Computed values

AlN(0001) with 3/4 ML of F (1 ML = one per top-layer Al atom), surface Al atom (bonded to 3 N and F; 1.8 Å below the adsorbate-free surface's top heavy atom) beside intact adsorbed HCl, at a coverage of 1.00/nm²; r2SCAN+rVV10 (remark: the slab has an unscreened polarization field; at best metastable, as a reacted form is lower; a bond of the surface opens); shortest bond length Al-N 1.86 Å; longest bond length Al-N 1.93 Å; bond length Al-F 1.97 Å